* B4 GaN with 4.17% As occupancy of the anion site, Ga48N46As2 supercell, zero stress, monodomain: hybrid DFT (HSE06) (remark: not checked against measurements) e33 0.76 C/m², e31 -0.36 C/m², e15 -0.26 C/m², piezoelectric modulus e31,f of a laterally clamped film -0.55 C/m²
* amorphous In-Ga-Zn oxide (In:Ga:Zn = 2:3:1), O atom (neighbours Ga at 1.84 Å (which has 4 O), Ga at 2.03 Å (5 O), Ga at 2.16 Å (5 O), In at 2.25 Å (6 O)), defect-free, quenched sample 1, 1 eV broadening, energy scale calibrated to ZnO's measured peak: LAK with a full core hole on r2SCAN geometries (remark: not checked against measurements; a learned potential made the glass) maximum cross-section σ_max of the 1st of 3 O K-edge absorption peaks 1.45 Mb, σ_peak (O K-edge, 2nd of 3 peaks) 0.85 Mb, O K-edge NEXAFS cross section at the 3rd of 3 maxima 0.64 Mb
* NbOI2-type monolayer TaOBrI oriented with Br above and I below, geometry optimization started from a polar phase: DFT-PBEsol (remark: not checked against measurements; it has no polar well) VBM relative to the vacuum level above -5.433 eV, vacuum-aligned CBM (top-side vacuum reference) -4.571 eV
* aqueous cleavage of the Si-O bond of Si(CH3)2-O in the ring Si(CH3)2O(SiH2O)3 (a cluster model of a low-k organosilicate) by water (helped by H3PO4), 3 additional explicit water molecules, 1 M etchant, direct pathway without adduct formation: ωB97M-V/SMD//B3LYP-D4 (remark: this method missed its lab check) Gibbs free energy of the reactant complex relative to the separated reactants at 25 °C 22.7 kJ mol⁻¹, Gibbs free energy of the transition state (Si–O formation, Si–O cleavage and 2 H transfers) relative to the separated reactants at 25 °C 104.3 kJ mol⁻¹, free energy of the product complex with respect to the isolated reactants at 25 °C 32.9 kJ mol⁻¹
* GaAs, oxygen–vacancy complex (O_As–V_Ga), charge 0, C3v symmetry, atom: the defect's O, with 3 Ga as neighbours: DFT (r2SCAN) (remark: a nearby empty level may soften the modes too much; another spin is lower in r2SCAN) highest local vibrational mode (LVM) frequency with only this atom allowed to move 400 1/cm, second-highest vibrational wavenumber from the single-atom partial Hessian (all other atoms frozen) 399 1/cm, ν̃_E (softest axis, all other atoms fixed) 258 1/cm
* Rh(CH2CHCH2)(CO)2(ads) → Rh(CH2CHCH)(CO)2(ads) + H(ads) on Si-terminated RhSi(011), MnP structure with axes b < a < c, at an Cl precoverage of 7.6 nm⁻², A = 1.58 nm²: r2SCAN+rVV10//rev-vdW-DF2 (remark: the same calculation in rev-vdW-DF2 missed its lab check on clean surfaces' barriers; the layer rearranges into a higher form than its reference, and a lower one may exist; the barrier may be too low, as DFT didn't follow the whole path) activation energy from the adsorbed reactant 1.10 eV, Ea,app (from the gas-phase reactant) -0.37 eV, ΔEa,app (covered − clean), with gas-phase reference states 1.32 eV
* gas-phase reaction MoO2Cl2 + CH3C(O)OH → MoO2(CH3C(O)O)Cl + HCl: transition-state theory with Eckart tunneling on ωB97M-V//ωB97X-D3(BJ) (remark: this method missed its lab check on rates) log10(k∞/cm³ molecule⁻¹ s⁻¹) at 100 °C -17.8, log10(k∞/cm³ molecule⁻¹ s⁻¹) at 200 °C -17.2, log10(k∞/cm³ molecule⁻¹ s⁻¹) at 300 °C -16.8, log10(k∞/cm³ molecule⁻¹ s⁻¹) at 400 °C -16.5
* zircon (ZrSiO4), vacancy–vacancy complex (V_O–V_O), charge +1, spin 1/2, about C2v symmetry, nucleus: Si with 2 O at 1.65 Å, with the most spin: hybrid DFT (HSE06) (remark: the isotropic part lacks core polarization) ²⁹Si A-tensor principal component of least magnitude -0.33 MHz, ²⁹Si A-tensor principal component of second-largest magnitude 95.2 MHz, largest-magnitude principal value of the ²⁹Si hyperfine tensor 104 MHz
* Mg3CdTe4 (space group P-43m), palladium replacing cadmium (Pd_Cd), chemically ordered alloy, growth conditions giving the lowest formation energy, Δμ(Pd) = -0.45 eV, Δμ(Cd) = -0.74 eV with respect to elemental Pd and Cd: r2SCAN+rVV10 with HSE06 band edges (remark: an unsure finite-size correction; not checked against measurements) E_f(q = +3, EF = E_VBM) 2.13 eV
* (-111)-oriented monoclinic HfO2 after surface hydroxylation (2.3 × 10¹⁴ terminal and 2.3 × 10¹⁴ bridging OH groups/cm²), F atom (bonded to C) of intact adsorbed CF2, surface coverage 0.76 nm⁻²: PBEsol ΔSCF on r2SCAN+rVV10 geometries (remark: its lab check passed, but had no case like this; at best metastable, as a reacted form is lower; a bond of the surface opens) binding energy Eb of the fluorine 1s level with respect to the vacuum level of the surface without adsorbates (calibrated to one measured line) 691.30 eV
* Al on Ga's site with added H near the interface of amorphous Al2O3 on β-Ga2O3(-201), 2.3 Å from interface 1 on the β-Ga2O3 side: HISS (remark: one site in one model; its depth differs with its charge; not checked against measurements) binding energy (positive if bound) relative to a free H atom (Fermi level at the VBM of β-Ga2O3) 6.00 eV, binding energy (positive if bound) relative to a free H atom (Fermi level at mid-gap of β-Ga2O3) 3.33 eV, binding energy (positive if bound) relative to a free H atom (Fermi level at the CBM of β-Ga2O3) 0.65 eV
* (110) surface of tungsten with a 2×1 superstructure of oxygen in threefold hollows at half-monolayer coverage, C atom (in C2H5S; bonded to 3 H and C) of reacted EtSH (split into C2H5S (on W) and H (on W)), surface coverage 0.88 nm⁻²: r2SCAN ΔSCF on r2SCAN+rVV10 geometries (remark: not checked against measurements; other products may be lower) core-level C 1s binding-energy shift (relative to C bonded to 3 H and C in gaseous EtSH, after adding the adsorbate-free surface's work function) -0.95 eV, initial-state part of the C 1s shift (relative to C bonded to 3 H and C in gaseous EtSH, after adding the adsorbate-free surface's work function) 0.98 eV, final-state (screening) part of the C 1s shift (relative to C bonded to 3 H and C in gaseous EtSH, after adding the adsorbate-free surface's work function) -1.93 eV